Calculated properties

compound, symmetry, method, average volume per atom [Å3/atom]
VNbN2, Imm2, DFT (PBEsol), 9.6
BiScPb2O6, Fm-3m, TM, 14.3
PdTa4, I4/m, PET-OMat-S (machine-learned potential), 17.7
LuMg2SbO6, R3, SevenNet-0 (machine-learned potential), 11.8